Simulation summary

Formula & System & Functional & Remark & Result \\
\hline
silicon (100)-(2×1) surface in which every dimer carries one NH2 group and one hydrogen atom (NH2 always on the same side of the row) & reaction Si-H* + SiMe3(NMe2) → Si-SiMe3* + HNMe2 (SiMe3(NMe2) = (dimethylamino)trimethylsilane), surface cell area 1.18 nm² & rev-vdW-DF2//r2SCAN+rVV10 & not checked against measurements & E(adsorbed products) − E(separated reactants) -0.30 eV; reaction energy to the fully separated products, referenced to the separated reactants 0.08 eV; product desorption energy 0.38 eV \\
reaction 1/2 [CoCl2]2(g) + SiCl4(g) + 3 H2(g) → CoSi(s) + 6 HCl(g) & - & RPBE//rev-vdW-DF2 & this method missed its lab check, putting depositions too far uphill & ΔE_rxn (electronic) 1.24 eV; Gibbs reaction energy at 200 °C, all gases at 1 bar each 0.29 eV; Gibbs reaction energy at 300 °C, all gases at 1 bar each 0.09 eV; Gibbs reaction energy at 400 °C, all gases at 1 bar each -0.11 eV \\